First-principles data

At the r2SCAN with spin-orbit coupling, by independent particles and with the shift to G0W0's gap level, monoclinic hafnium tungsten chloride (HfW$_3$Cl$_{10}$) (space group C2/m) (gap: G0W0, wavelength: 589, thickness: 500) shows a polarization anisotropy of the absorption onset with spin-orbit coupling of 0.02 eV, an optical absorption coefficient at 589 nm including spin-orbit coupling of 0 per μm, a maximum theoretical photovoltaic efficiency of a 500 nm thick absorber layer including spin-orbit coupling of 0.0 %, an IPA optical dielectric constant including spin-orbit interaction of 4.09 and a constringence including spin-orbit effects of 25.4.
According to r2SCAN with spin-orbit coupling, by independent particles and with the shift to HSE06's gap, SbB3S6 (space group P-1) (gap: HSE06, wavelength: 589, thickness: 500) has a polarization anisotropy of the absorption onset with spin-orbit coupling of 0.10 eV, an optical absorption coefficient at 589 nm including spin-orbit coupling of 0 per μm, a maximum theoretical photovoltaic efficiency of a 500 nm thick absorber layer including spin-orbit coupling of 2.5 %, an IPA optical dielectric constant including spin-orbit interaction of 5.08 and a constringence including spin-orbit effects of 10.9.